Formula & Space group & Case & Method & Result \\
\hline
Ge$_{13}$C & I$\bar{4}$m2, no. 119 & ε$_{biax}$ = +2% in the (001) plane & AM05 & average DOS within approximately ±0.4 eV of the Fermi level 0.097 states/eV per atom \\
NbVSe$_5$ & C2, no. 5 & - & PET-OMat-S (machine-learned potential) & Hill shear modulus 26.23 GPa; E$_{Hill}$ 66.47 GPa; Γ-point frequency of the computational cell's topmost phonon branch 255.8 cm-1; ν$_{VRH}$ 0.267; aggregate compressional wave velocity V$_P$ 3.833 km s⁻¹; S-wave velocity of the polycrystalline material 2.160 km s⁻¹ \\